- Mo substituting for Si at the Σ5 (310)[001] symmetric tilt grain boundary in fluorite CoSi2, one solute atom per 0.89 nm²: RPBE (remark: not checked against measurements; the solute relaxes over 1 Å off that site) segregation energy from a substitutional site in bulk CoSi2 (negative if bound) (most stable site) -0.75 eV
- P substituting for Co at the coincidence interface of Si-terminated CoSi2(111) with N-terminated wurtzite AlN(000-1), one solute atom per 1.10 nm², matched at 9:13 surface cells, rotated by 13.9°, AlN strained by 0.7% and 0.7%: RPBE (remark: not checked against measurements; an idealized interface, with no sites tried inside the AlN) segregation energy from a substitutional site in bulk CoSi2 (negative if bound) (most stable site) -0.45 eV